Calculated properties

DFT (r2SCAN) gives Cd3ZnSe4 (space group No. 121) an isotropic shear modulus μ (Hill approximation) of 18.31 GPa, an E_VRH of 49.48 GPa, a single-crystal elastic constant C11 of 69.82 GPa, a single-crystal elastic constant C12 of 48.27 GPa, a single-crystal elastic constant C13 of 48.26 GPa and a single-crystal elastic constant C33 of 69.23 GPa.

DFT (r2SCAN) predicts that Mg2GaSbN4 (space group No. 26) has an isotropic shear modulus μ (Hill approximation) of 71.23 GPa, an E_VRH of 182.7 GPa, a VRH Poisson's ratio of 0.283, a longitudinal wave velocity of the polycrystalline aggregate of 7.035 km s⁻¹, a transverse sound velocity v_t of the polycrystalline aggregate of 3.872 km s⁻¹ and a Θ_D (elastic) of 547.3 K.

PET-MAD-S 1.6 (machine-learned potential) predicts that Pt3Cu2Al2 (space group No. 160) has an isotropic shear modulus μ (Hill approximation) of 59.39 GPa, an E_VRH of 158.4 GPa, a single-crystal elastic constant C11 of 232.8 GPa, a single-crystal elastic constant C12 of 120.1 GPa, a single-crystal elastic constant C13 of 108.4 GPa and a single-crystal elastic constant C33 of 291.5 GPa.

PET-OMat-S (machine-learned potential) gives CoPt2Cu (space group I4/mmm) an isotropic shear modulus μ (Hill approximation) of 76.74 GPa, an E_VRH of 202.7 GPa, a single-crystal elastic constant C11 of 257.8 GPa, a single-crystal elastic constant C12 of 158.4 GPa, a single-crystal elastic constant C13 of 154.4 GPa and a single-crystal elastic constant C33 of 247.4 GPa.

PET-MAD-S 1.6 (machine-learned potential) gives Ba4In3GaBi4 (space group No. 156) an isotropic shear modulus μ (Hill approximation) of 14.61 GPa, an E_VRH of 38.12 GPa, a single-crystal elastic constant C11 of 57.89 GPa, a single-crystal elastic constant C12 of 20.67 GPa, a single-crystal elastic constant C13 of 25.99 GPa and a single-crystal elastic constant C33 of 36.89 GPa.

SevenNet-l3i5 (machine-learned potential) gives CrBO4 (space group No. 82) an isotropic shear modulus μ (Hill approximation) of 11.52 GPa, an E_VRH of 30.35 GPa, a single-crystal elastic constant C11 of 57.15 GPa, a single-crystal elastic constant C12 of -7.21 GPa, a single-crystal elastic constant C13 of 22.43 GPa and a single-crystal elastic constant C33 of 85.89 GPa.

SevenNet-0 (machine-learned potential) gives Sc3Ru2Ni (space group P4/mmm) an isotropic shear modulus μ (Hill approximation) of 27.55 GPa, an E_VRH of 76.74 GPa, a single-crystal elastic constant C11 of 174.0 GPa, a single-crystal elastic constant C12 of 86.58 GPa, a single-crystal elastic constant C13 of 95.76 GPa and a single-crystal elastic constant C33 of 170.2 GPa.

PET-OMat-S (machine-learned potential) predicts that Sc2Mn2CSi2 (space group I4/mmm) has an isotropic shear modulus μ (Hill approximation) of 86.29 GPa, an E_VRH of 216.1 GPa, a single-crystal elastic constant C11 of 288.0 GPa, a single-crystal elastic constant C12 of 114.4 GPa, a single-crystal elastic constant C13 of 58.83 GPa and a single-crystal elastic constant C33 of 274.9 GPa.